formula  system  functional  remark  result
regular Si-O bond near the interface of HfO2/SiO2 on Si(001)  1.7 Å into the amorphous SiO2 from interface 1, the upper (001) face of Si against SiO2, total charge 0, reaction: among the atoms of Si-O + H2O, a step that breaks Hf-O and O-H and forms O-H and Si-O  HSE06  one path at one site in one model; an end point may not be fully relaxed; not checked against measurements  energy change from the isolated neutral site and gaseous H₂O to the initial state -1.46 eV; final-state energy, E_FS, with the bare neutral site and H₂O in the gas phase as the energy zero 0.95 eV
regular Hf-O bond near the interface of orthorhombic Hf0.5Zr0.5O2(100) on amorphous SiO2  0.2 Å into the orthorhombic Hf0.5Zr0.5O2 from interface 1, total charge 0, reaction: among the atoms of Hf-O + H2O, a step that breaks Hf-O, O-Si and O-H and forms O-H  RPBE  one path at one site in one model; not checked against measurements  energy change from the isolated neutral site and gaseous H₂O to the initial state -0.45 eV; final-state energy, E_FS, with the bare neutral site and H₂O in the gas phase as the energy zero -0.33 eV
regular Zn-O bond near the a-Al₂O₃/a-InGaZn₄O₇ interface  0.2 Å into the amorphous Al2O3 from interface 1, total charge 0, reaction: Zn-O + H2O → Zn-OH + H-O  RPBE  one path at one site in one model; not checked against measurements  energy change from the isolated neutral site and gaseous H₂O to the initial state 1.34 eV; transition-state energy relative to the isolated neutral site and gas-phase H₂O 2.85 eV; final-state energy, E_FS, with the bare neutral site and H₂O in the gas phase as the energy zero 1.48 eV
O vacancy near the interface of SiO₂ on both polar faces of 4H-SiC  3.1 Å into the amorphous SiO2 from interface 1, the Si face, (0001), of 4H-SiC against SiO2, total charge 0, reaction: Si-Si + H2O → Si-OH + H-Si  HSE06  one path at one site in one model; not checked against measurements  energy change from the isolated neutral site and gaseous H₂O to the initial state 0.07 eV; final-state energy, E_FS, with the bare neutral site and H₂O in the gas phase as the energy zero -0.73 eV
oxygen vacancy (V_O) in the vicinity of the SiO₂/Si(001) interface  0.0 Å into the Si from interface 1, total charge 0, reaction: Si-Si + H2O → Si-OH + H-Si  RPBE  one path at one site in one model; may include a change elsewhere in the stack; an end point may not be fully relaxed; not checked against measurements  energy change from the isolated neutral site and gaseous H₂O to the initial state 0.59 eV; transition-state energy relative to the isolated neutral site and gas-phase H₂O 2.65 eV; final-state energy, E_FS, with the bare neutral site and H₂O in the gas phase as the energy zero 0.57 eV
an O vacancy near the interface of amorphous SiO2 on amorphous InGaZnO4 (model 2)  1.8 Å into the amorphous SiO2 from interface 1, total charge 0, reaction: Si-Si + H2O → Si-OH + H-Si  RPBE  one path at one site in one model; the bonds that change differ from those named; may include a change elsewhere in the stack; not checked against measurements  energy change from the isolated neutral site and gaseous H₂O to the initial state 0.21 eV; final-state energy, E_FS, with the bare neutral site and H₂O in the gas phase as the energy zero -1.20 eV